CO/γ-TiAl(110) (Al-terminated) / optB88-vdW//rev-vdW-DF2 (remark: the same calculation in rev-vdW-DF2 missed its lab check) / adsorption energy (negative values indicate binding) -1.58 eV / reaction energy to form it from the gases CH4, H2O and H2 1.05 eV
CH3CN on the Co/Si-terminated (100) surface of CoSi / rev-vdW-DF2 (remark: this method missed its lab check) / adsorption energy (negative values indicate binding) -1.31 eV / reaction energy to form it from the gases CH4, NH3 and H2 2.09 eV